Calculated properties

Calculations on V_O in an amorphous-Al2O3 stack between TiN(001) electrodes (interface #2, 2.0 Å from the electrode's outermost atomic layer, first shell of 2 Al and 1 Ti, 8.6×10¹³/cm²) with LAK (remark: one site in one model; only its sign was checked against measurements) yield a shift of the electron barrier (positive if the effective work function rises) of 0.00 eV.